Calculated properties

[HSE06 hybrid DFT] β-Si3N4, defect pair of a C dopant on a N site and a P dopant on a Si site, charge +1, spin 1/2, on the N site with 3 Si at a mean 1.73 Å, about Cs symmetry, nucleus: N with 3 Si at 1.73 to 1.75 Å, 2.82 Å from the atom with the most spin, mean of 2 alike: ¹⁴N principal hyperfine coupling constant (smallest in magnitude) = 3.43 MHz, ¹⁴N HFC principal value A_ii (second largest in magnitude) = 3.44 MHz, A(¹⁴N) principal value (largest in magnitude) = 15.5 MHz, core spin-polarisation contribution to the ¹⁴N Fermi contact term = -3.82 MHz